First-principles data

MACE-MPA-0 (machine-learned potential) gives monoclinic GeHf$_{2}$O$_{6}$ in C2 (remark: without LO-TO splitting) a top zone-centre optical mode of 866 cm-1.